Calculated properties

ordered AlP0.625As0.375 (Pm) by WC (remark: doubtful: it includes the strain energy of another functional's geometry) => energy relative to the Amm2 order with 38% unlike pairs -0.408 meV/atom